Simulation summary

With r²SCAN, we obtain for SrGdO₂F (space group Pnma) a ρ of 6.00 g/cm³, an E_compound − E_competing phases of 132 meV per atom and a cohesion energy of 6.07 eV/atom.
Calculations on SrPb₂Bi (space group Cmcm) with r2SCAN+rVV10 yield a ρ of 8.99 g/cm³, an E_compound − E_competing phases of 75 meV per atom, a cohesion energy of 3.09 eV/atom and a DOS at the Fermi level of 0.42 per eV per atom.
With r²SCAN, we obtain for GdCrO₄ (gadolinium chromate(V)) (space group I4₁/amd) a ρ of 5.57 g/cm³, an E_compound − E_competing phases of -14 meV per atom and a cohesion energy of 5.94 eV/atom.
With PBEsol, we obtain for U₂Co₃Be (space group P6₃/mmc) a ρ of 14.30 g/cm³, an E_compound − E_competing phases of -10 meV per atom and a DOS at the Fermi level of 1.10 per eV per atom.
Calculations on PbFCl-type neodymium oxychloride with r2SCAN+rVV10 yield a ρ of 5.90 g/cm³ and an E_compound − E_competing phases of -204 meV per atom.
Calculations on Zn₂PdO₄ (space group P4₁22) with r²SCAN yield a ρ of 6.53 g/cm³, an E_compound − E_competing phases of -31 meV per atom and a cohesion energy of 3.81 eV/atom.
Calculations on ordered Ge₀.₁₂₅Si₀.₈₇₅ (space group Pbam) with r2SCAN+rVV10 yield a ρ of 2.71 g/cm³, an E_compound − E_competing phases of 47 meV per atom and a cohesion energy of 4.68 eV/atom.
With r²SCAN, we obtain for MnN (manganese mononitride) (space group P4/mmm) a ρ of 6.09 g/cm³, an E_compound − E_competing phases of 25 meV per atom, a cohesion energy of 4.57 eV/atom and a DOS at the Fermi level of 0.29 per eV per atom.
Calculations on K₂LuHfO₃N (space group Pnma) with r2SCAN+rVV10 yield a ρ of 6.98 g/cm³, an E_compound − E_competing phases of 19 meV per atom and a cohesion energy of 5.94 eV/atom.
With r2SCAN+rVV10, we obtain for AgCdGaTe₃ (space group Cm) a ρ of 5.88 g/cm³, an E_compound − E_competing phases of 22 meV per atom and a cohesion energy of 2.86 eV/atom.
With vdW-DF3-opt2, we obtain for Pb₅Sn₅Se₉S (space group Pmc2₁) a ρ of 7.12 g/cm³ and an E_compound − E_competing phases of 23 meV per atom.
With r²SCAN, we obtain for KIr₂O₄ (space group P2₁/m) a ρ of 7.74 g/cm³, an E_compound − E_competing phases of 52 meV per atom, a cohesion energy of 4.81 eV/atom and a DOS at the Fermi level of 0.57 per eV per atom.
With r²SCAN, we obtain for Y2BiO (space group P4/nmm) a ρ of 7.48 g/cm³, an E_compound − E_competing phases of 52 meV per atom, a cohesion energy of 5.47 eV/atom and a DOS at the Fermi level of 0.41 per eV per atom.
With r²SCAN, we obtain for NaCaLa₃Pt₅As₅ (space group Cc) a ρ of 9.11 g/cm³, an E_compound − E_competing phases of 25 meV per atom, a cohesion energy of 5.06 eV/atom and a DOS at the Fermi level of 0.28 per eV per atom.
Calculations on Ca6Cu5AgBiP5 (space group P-62m) with r²SCAN yield a ρ of 4.78 g/cm³, an E_compound − E_competing phases of 55 meV per atom and a cohesion energy of 3.89 eV/atom.
Calculations on Cs₂V₃Sn₂Sb₃ (space group R-3m) with r2SCAN+rVV10 yield a ρ of 6.03 g/cm³, an E_compound − E_competing phases of 55 meV per atom, a cohesion energy of 3.50 eV/atom and a DOS at the Fermi level of 0.24 per eV per atom.